Simulation summary

Ru (space group Fm-3m, No. 225), under equibiaxial tensile strain in the (100) plane, relaxed along the normal / RPBE (remark: past the first instability in r2SCAN) / mean in-plane Cauchy stress at a biaxial strain of 6%: 22.5 GPa / mean in-plane Cauchy stress at a biaxial strain of 8%: 27.4 GPa / mean in-plane Cauchy stress at a biaxial strain of 10%: 30.4 GPa / mean in-plane Cauchy stress at a biaxial strain of 11.4%: 31.2 GPa / mean in-plane Cauchy stress at a biaxial strain of 12%: 31.2 GPa / mean in-plane Cauchy stress at a biaxial strain of 12.5%: 30.8 GPa